Simulation summary

We ran r2SCAN+rVV10 on ZnAs2F8 in C2/c, #15 and found that its average Bader charge of Zn is 1.54 e, its average Bader charge of As is 2.10 e and its average Bader charge of F is -0.72 e.
We ran r2SCAN meta-GGA on Y5Ag2Bi in I4/mcm, #140 and found that its ρλ product along the least favorable axis is 33.2 ×10⁻¹⁶ Ω m².
When Tl2SrMnCl6 in R-3 is calculated with HSE06 hybrid DFT, the calculated Eg^dir is 5.09 eV and the calculated energy gap including spin-orbit interaction is 4.73 eV.
We ran r2SCAN meta-GGA on ScMnPd2 in P4/mmm, #123 and found that its spectral width of the hyperbolic regime is 0.00 eV and its average interband contribution to Im(ε) in the 800–2500 nm range is 24.
We ran r2SCAN+rVV10 on Cu2WS4 in P-42m and found that its rate of change of the band gap with pressure is -85.5 meV/GPa, its calculated V(dE_g/dV) is 1.97 eV, its calculated volume deformation potential of the minimum direct band gap is 0.92 eV and its bulk modulus (K) is 23.0 GPa.
We ran r2SCAN+U on NaV3O7 in C2, #5 and found that its electron effective mass m* is 2.80 m0.
When Bi7Nb3O18 in P1, #1 is calculated with r2SCAN shifted to the HSE06 gap, the direct absorption onset at α = 1 μm⁻¹ is 3.61 eV, the calculated E_onset − Eg is 0.36 eV, the direct absorption onset at α = 10 μm⁻¹ is 4.14 eV, the absorption coefficient at 589 nm from direct transitions is 0.00 per μm and the maximum theoretical PV efficiency for a 0.5-micrometer-thick absorber (direct absorption only) is 0.9 %.
When Ca2AgZn in P21/m, #11 is calculated with r2SCAN meta-GGA, the V/N is 26.6 Å^3/atom.
We ran HSE06 hybrid DFT on RaNpO3 in Imma, #74 and found that its calculated Eg^dir is 3.76 eV.
When BaZnIn in P63/mmc is calculated with r2SCAN meta-GGA (remark: metallic, and in good metals electrons carry most of the heat), the Pugh's ratio B/G is 1.64, the longitudinal wave speed cL is 3.19 km s⁻¹, the transverse elastic wave velocity vt is 1.85 km s⁻¹, the average acoustic velocity is 2.05 km s⁻¹, the ΘD is 195 K and the κ_min is 0.39 W m⁻¹ K⁻¹.
When Mg2Pt2In in C2/c, #15 is calculated with r2SCAN meta-GGA, the absolute value of eQV_zz/h at the indium nucleus is 315 MHz and the highest In NQR frequency is 52.5 MHz.
We ran r2SCAN meta-GGA on NiRh14Zn in Amm2, #38 and found that its shortest Ni–Rh bond length is 2.64 Å, its nearest-neighbour Rh–Rh distance is 2.65 Å and its shortest Rh–Zn bond length is 2.66 Å.
When TlBi2O4Br in P4/mmm, #123 is calculated with r2SCAN meta-GGA, the absolute value of eQV_zz/h at the oxygen nucleus is 2.01 MHz and the highest O NQR frequency is 0.542 MHz.
When AuZn4 in I4/m is calculated with r2SCAN meta-GGA, the bulk modulus K is 110 GPa.
We ran r2SCAN with spin–orbit coupling on Mg3MnS4 in P-43m, #215 and found that its magnetocrystalline anisotropy constant is 0.025 MJ/m³ and its anisotropy energy E_ani is 0.028 meV per magnetic atom.
When La2Mg17 in R-3m, #166 is calculated with r2SCAN meta-GGA, the shear elastic modulus is 31.6 GPa, the modulus of elasticity is 75.1 GPa, the Poisson's ratio is 0.19, the theoretical density is 2.44 g/cm³, the bulk modulus (K) is 40.1 GPa and the universal anisotropy index A^U is 0.04.